Calculated properties

NbBr4 adsorbed on Si-terminated NbSi2(10-12) was studied in rev-vdW-DF2, where its adsorption-induced change in zero-point energy equals 0.02 eV, its net QTAIM charge on the adsorbate equals -1.02 e, its ΔWF on adsorption, 1.53 nm² per adsorbate equals 0.15 eV and its highest harmonic wavenumber of the adsorbate equals 201 1/cm.

WOF adsorbed on W(110) was studied in optB88-vdW//rev-vdW-DF2 (remark: the same calculation in rev-vdW-DF2 missed its lab check on binding energies), where its Gibbs free energy change on adsorption (harmonic) at 200 °C and 10 Pa equals -4.83 eV, its Gibbs free energy change on adsorption (harmonic) at 300 °C and 10 Pa equals -4.54 eV and its Gibbs free energy change on adsorption (harmonic) at 400 °C and 10 Pa equals -4.25 eV.

A vacancy of Hf next to interstitial H in HfO2 (space group Pca21) (in its lowest form at each charge) was studied in HSE06 (remark: not checked against measurements), where its V_rel (q = -3, E_F = VBM) equals 7.5 Å3, its V_rel (q = -3, E_F = CBM) equals 3.3 Å3, its formation energy shift per percent of tensile biaxial (001) strain, q = -3, at E_F = E_V equals -89 meV/% and its dE_f/dε (uniaxial stress ∥ [100], tensile ε > 0, q = -3, E_F = E_VBM) equals 16 meV/%.

Within B2GP-PLYP-D3(BJ)//ωB97X-D3(BJ), the gas-phase dissociative electron attachment e⁻ + AlMe(NH2)2 → Al(NH2)2 + CH3⁻ (remark: not checked against measurements) is found to have a 0 K thermochemical threshold energy of 3.61 eV.

4H-SiC (P63mc) doped with nitrogen to 1.3×10²¹ cm⁻³ (2.78% of the silicon sites) (periodically repeated neutral dopants, k site coordinated by 4 C, r2SCAN lattice constants of the pristine host, site symmetry m, no SOC) was studied in LAK on r2SCAN geometries (remark: not checked against measurements; another form is close in energy, and other methods may prefer it; the valence band edge is ill-defined), where its theoretical mean energy of the minority-spin N p level in the gap (above the valence band edge) equals 2.36 eV, its theoretical bottom of the minority-spin N p level in the gap (above the valence band edge) equals 2.22 eV, its theoretical top of the minority-spin N p level in the gap (above the valence band edge) equals 2.54 eV, its filling of the minority-spin N p level in the gap equals 0.0 % and its share on N of the minority-spin N p level in the gap equals 29 %.

Within optB88-vdW//rev-vdW-DF2, SiBr₂Cl* on TiSi₂(131) (C54 phase, Si/Ti termination, cell with a < b < c) (remark: the same calculation in rev-vdW-DF2 missed its lab check) is found to have a formation energy relative to HCl(g), SiH₄(g), HBr(g) and H₂(g) of -4.77 eV.

Mgᵢ migration in rutile SnO₂ (path: the lowest for long-range travel along one line, charge +2) was studied in r2SCAN (remark: not checked against measurements), where its minimum eigenvalue of ΔP_ij = P_ij(saddle) − ⟨P_ij(ground state)⟩, averaged over orientations, P being the elastic dipole tensor (positive for expansion) equals 2.5 eV, its middle eigenvalue of ΔP = P_saddle − ⟨P_ground state⟩, with ⟨ ⟩ the average over orientations (positive for lattice expansion) equals 2.5 eV and its highest principal value of the activation elastic dipole tensor (saddle point minus orientation-averaged ground state, positive for expansion) equals 2.6 eV.

Within RPBE ΔSCF on r2SCAN+rVV10 geometries, a C atom (bonded to O and 2 C, and to Ru of the surface; one of 2 alike) of intact adsorbed acetylacetone (enol) on pristine ruthenium (0001) substrate (surface concentration Γ = 0.99 nm⁻²) (remark: not checked against measurements) is found to have a core-level C 1s binding-energy shift (relative to C bonded to O and 2 C in gaseous Hacac, 1.31, 1.38 and 1.49 Å from its heavy neighbours, after adding the adsorbate-free surface's work function) of -1.83 eV.

Within HSE06 on r2SCAN geometries, an O atom (bonded to 1 In and 3 Zn; 3.97 Å from the defect) at an O vacancy holding one H (charge -1; as H on metal; the missing O was bonded to 2 Ga and 1 Zn; nearest metals Ga at 1.8 Å, Zn at 1.9 Å, Ga at 2.7 Å, Ga at 3.1 Å and Ga at 3.4 Å) in non-crystalline In–Ga–Zn oxide with [In]:[Ga]:[Zn] = 1:1:4 (remark: such values missed their lab check; a learned potential made the glass; it may ionize in a larger cell; metals trap two of the electrons, and in HSE06 such forms are almost never as stable as charge +1) is found to have a ¹⁷O quadrupole coupling C_Q (eQV_zz/h) of 2.93 MHz.

the O-transfer step from adsorbed CO₂ to the Ni(111) surface, CO₂* → CO* + O* was studied in rev-vdW-DF2, where its transition-state O–C bond length for the bond being broken equals 1.59 Å, its imaginary frequency of the transition state (magnitude, rigid slab) equals 422 1/cm, its net Bader charge of the adsorbate at the transition state equals -0.90 e and its E_ZPE(TS) − E_ZPE(IS) equals -0.08 eV.

An O atom (bonded to 2 Ga and 1 Zn at 1.80 to 2.30 Å) in amorphous Ga-Zn-O with Ga:Zn = 1:2 (quenched structure 1, no defects) was studied in r2SCAN (remark: such values missed their lab check; a learned potential made the glass), where its ¹⁷O quadrupole coupling C_Q (eQV_zz/h) equals -4.53 MHz and its EFG asymmetry parameter η equals 0.86.

Within r2SCAN + T-matrix and Boltzmann transport, Be on Zn's site in ZnInGaO4 (space group R3m) (ordered model, neutral, 1e20 defects/cm³) (remark: this method missed its lab check; the real, disordered material conducts heat much less well) is found to have a phonon thermal conductivity normal to the c-axis at 300 K of 24.2 W/m·K and a κ_L ∥ c at 300 K of 18.5 W/m·K.

Within scalar-relativistic ωB97M-V, an isolated pair of neutral Ge and Cd atoms (lowest electronic state found, relative to the separate atoms) (remark: not checked against measurements; the basis may hold a barely bound electron too tightly) is found to have a V(r = 0.35 Å) of 6329.8 eV.

the gas-phase reaction Si(vinyl)Cl3 → SiHCl3 + C2H2 was studied in transition-state theory on ωB97M(2)//PBE0-D3(BJ) (remark: not checked against measurements), where its log10 of the first-order rate coefficient at the high-pressure limit, in s⁻¹, at 200 °C equals -29.5, its log10 of the first-order rate coefficient at the high-pressure limit, in s⁻¹, at 300 °C equals -22.0 and its log10 of the first-order rate coefficient at the high-pressure limit, in s⁻¹, at 400 °C equals -16.7.

Within HSE06 on r2SCAN geometries, an In atom (bonded to 6 O at 2.12 to 2.63 Å) in amorphous In-Ga-Zn oxide (In:Ga:Zn = 2:2:1) (defect-free, quenched sample 4) (remark: such values missed their lab check, which had only other elements; a learned potential made the glass) is found to have a quadrupole coupling constant C_Q of ¹¹⁵In of 303 MHz.

Within r2SCAN-D4//ωB97X-D3(BJ), gaseous InCl3(CO) (name: carbonyltrichloroindium) (remark: not checked against measurements) is found to have a vertical IP of 10.69 eV, an adiabatic ionization potential of 10.36 eV and an electron affinity (vertical) of 0.84 eV.